Computed values

Task: estimate the DFT (r2SCAN) result for orthorhombic RuTaO₄ [#18].
Answer: density 8.67 g/cm³, energy above competing phases 62 meV/atom and cohesive energy 6.43 eV/atom

Task: estimate the DFT (r2SCAN) result for orthorhombic Hf(CN₂)₂ [#60].
Answer: density 3.80 g/cm³, energy above competing phases 27 meV/atom and cohesive energy 6.46 eV/atom

Task: estimate the DFT (r2SCAN) result for Dion–Jacobson layered perovskite KCa₂Nb₃O₁₀ [#11].
Answer: density 4.20 g/cm³, energy above competing phases 10 meV/atom and cohesive energy 6.35 eV/atom

Q: What does DFT (r2SCAN) give for monoclinic PdZr₂Te₄ [#12]?
A: The density is 7.07 g/cm³, the energy above competing phases is 66 meV/atom, the cohesive energy is 4.42 eV/atom and the states at Fermi level is 0.26 per eV per atom.

Task: estimate the r2SCAN+rVV10 result for Sc3RhS6 [Fdd2].
Answer: density 3.62 g/cm³, energy above competing phases 118 meV/atom and cohesive energy 5.40 eV/atom

Task: estimate the DFT (r2SCAN) result for orthorhombic MgCdAs₄ [#22].
Answer: density 4.87 g/cm³, energy above competing phases 25 meV/atom and cohesive energy 2.66 eV/atom

Q: What does DFT (r2SCAN) give for orthorhombic ZrMo₂N₄ [#60]?
A: The density is 7.12 g/cm³, the energy above competing phases is -150 meV/atom and the cohesive energy is 6.28 eV/atom.

Q: What does DFT (r2SCAN) give for Cs4GeSiAs4 [I222]?
A: The density is 4.21 g/cm³, the energy above competing phases is 1 meV/atom and the cohesive energy is 2.86 eV/atom.

Task: estimate the r2SCAN+rVV10 result for cubic Cs₆WO₄TeF₂ [#216].
Answer: density 4.70 g/cm³, energy above competing phases 29 meV/atom and cohesive energy 4.35 eV/atom

Q: What does r2SCAN+rVV10 give for orthorhombic Sb₃AsS₆ [#26]?
A: The density is 4.38 g/cm³, the energy above competing phases is 20 meV/atom and the cohesive energy is 3.25 eV/atom.

Q: What does DFT (r2SCAN) give for monoclinic Na₃MgAlSnO₆ [#5]?
A: The density is 4.35 g/cm³, the energy above competing phases is 27 meV/atom and the cohesive energy is 4.77 eV/atom.

Task: estimate the DFT (r2SCAN) result for Al16O23 [P1].
Answer: density 3.56 g/cm³, energy above competing phases 61 meV/atom and cohesive energy 6.34 eV/atom